Calculated properties

- reaction MoCpCl2* → MoCpCl* + Cl* on Mo(110): harmonic transition-state theory on r²SCAN+rVV10//rev-vdW-DF2 (remark: the same calculation in rev-vdW-DF2 missed its lab check on barriers; the saddle has no imaginary mode on a rigid slab; the saddle is mainly another motion than the bond's breaking) log10 of the forward rate constant in s⁻¹ at 200 °C 9.6, log10 of the forward rate constant in s⁻¹ at 300 °C 10.0, log10 of the forward rate constant in s⁻¹ at 400 °C 10.3, log10 of the reverse reaction rate per site in s⁻¹ at unit coverages and 300 °C 3.5